{"formula": "W_Hf defect near the amorphous HfO2/1L WSe2 interface", "case": "1.8 Å into the amorphous HfO2 from interface 1, at a site bonded to 5 O", "xc": "HSE06+D3(BJ)", "remark": "one site in one model; this method missed its lab check", "Fermi-contact term A_iso for W-183, atom of highest spin density, q = +1 [MHz]": -54.1}